{"formula": "CsZn₄SbO₇", "sg": "P6₃mc", "xc": "r²SCAN shifted to the HSE06 gap", "onset of direct absorption at 1 per μm [eV]": 2.79, "computed onset above band gap [eV]": 0.04, "onset of direct absorption at 10 per μm [eV]": 3.77, "direct absorption at 589 nm [per μm]": 0.00, "efficiency of an ideal solar cell 0.5 μm thick by direct absorption [%]": 7.1}
{"formula": "Tl₂CdCoF₆", "sg": "P2/m", "xc": "r²SCAN+U shifted to the HSE06 gap", "onset of direct absorption at 1 per μm [eV]": 4.80, "computed onset above band gap [eV]": 1.07, "onset of direct absorption at 10 per μm [eV]": 5.42, "direct absorption at 589 nm [per μm]": 0.00, "efficiency of an ideal solar cell 0.5 μm thick by direct absorption [%]": 0.0}
{"formula": "Na₂Li₂PtO₄", "sg": "C2/m", "xc": "r²SCAN shifted to the HSE06 gap", "onset of direct absorption at 1 per μm [eV]": 3.63, "computed onset above band gap [eV]": 0.52, "onset of direct absorption at 10 per μm [eV]": 4.43, "direct absorption at 589 nm [per μm]": 0.00, "efficiency of an ideal solar cell 0.5 μm thick by direct absorption [%]": 1.1}
{"formula": "SrVF5", "sg": "C2/c", "xc": "r²SCAN+U shifted to the HSE06 gap", "onset of direct absorption at 1 per μm [eV]": 6.30, "computed onset above band gap [eV]": 2.62, "onset of direct absorption at 10 per μm [eV]": 7.37, "direct absorption at 589 nm [per μm]": 0.00, "efficiency of an ideal solar cell 0.5 μm thick by direct absorption [%]": 0.1}
{"formula": "C₁₂H₈Cl₂CoN₄S₂", "sg": "P1̄", "xc": "r²SCAN+rVV10 shifted to the HSE06 gap", "onset of direct absorption at 1 per μm [eV]": 2.82, "computed onset above band gap [eV]": 0.02, "onset of direct absorption at 10 per μm [eV]": 2.94, "direct absorption at 589 nm [per μm]": 0.00, "efficiency of an ideal solar cell 0.5 μm thick by direct absorption [%]": 4.2}
{"formula": "LaSeF", "sg": "P63/mmc", "xc": "r²SCAN+rVV10 shifted to the HSE06 gap", "onset of direct absorption at 1 per μm [eV]": 3.46, "computed onset above band gap [eV]": 0.36, "onset of direct absorption at 10 per μm [eV]": 3.65, "direct absorption at 589 nm [per μm]": 0.00, "efficiency of an ideal solar cell 0.5 μm thick by direct absorption [%]": 1.3}
{"formula": "Bi₂MnF₁₂", "sg": "P1", "xc": "r²SCAN+U shifted to the HSE06 gap", "onset of direct absorption at 1 per μm [eV]": 2.98, "computed onset above band gap [eV]": 0.09, "onset of direct absorption at 10 per μm [eV]": 3.03, "direct absorption at 589 nm [per μm]": 0.00, "efficiency of an ideal solar cell 0.5 μm thick by direct absorption [%]": 4.6}
{"formula": "C₁₈H₃₆F₆N₄NiO₆S₄", "sg": "P1̄", "xc": "r²SCAN+rVV10 shifted to the HSE06 gap", "onset of direct absorption at 1 per μm [eV]": 4.30, "computed onset above band gap [eV]": 0.27, "onset of direct absorption at 10 per μm [eV]": 4.41, "direct absorption at 589 nm [per μm]": 0.00, "efficiency of an ideal solar cell 0.5 μm thick by direct absorption [%]": 0.0}
{"formula": "C₁₇H₁₃N₃O₂S", "sg": "P1̄", "xc": "r²SCAN+rVV10 shifted to the HSE06 gap", "onset of direct absorption at 1 per μm [eV]": 3.44, "computed onset above band gap [eV]": 0.16, "onset of direct absorption at 10 per μm [eV]": 4.58, "direct absorption at 589 nm [per μm]": 0.00, "efficiency of an ideal solar cell 0.5 μm thick by direct absorption [%]": 1.3}
{"formula": "Cs₃UF₈", "sg": "P6₃mc", "xc": "r²SCAN+U shifted to the HSE06 gap", "onset of direct absorption at 1 per μm [eV]": 3.83, "computed onset above band gap [eV]": 0.02, "onset of direct absorption at 10 per μm [eV]": 6.21, "direct absorption at 589 nm [per μm]": 0.00, "efficiency of an ideal solar cell 0.5 μm thick by direct absorption [%]": 0.1}
{"formula": "CsCdAsCl₆", "sg": "P312", "xc": "r²SCAN+rVV10 shifted to the HSE06 gap", "onset of direct absorption at 1 per μm [eV]": 4.56, "computed onset above band gap [eV]": 0.07, "onset of direct absorption at 10 per μm [eV]": 4.58, "direct absorption at 589 nm [per μm]": 0.00, "efficiency of an ideal solar cell 0.5 μm thick by direct absorption [%]": 0.0}
{"formula": "Ba2Mn(HPO4)2(H2PO4)2", "sg": "P21/c", "xc": "r²SCAN+U shifted to the HSE06 gap", "onset of direct absorption at 1 per μm [eV]": 7.29, "computed onset above band gap [eV]": 1.39, "onset of direct absorption at 10 per μm [eV]": 8.15, "direct absorption at 589 nm [per μm]": 0.00, "efficiency of an ideal solar cell 0.5 μm thick by direct absorption [%]": 0.0}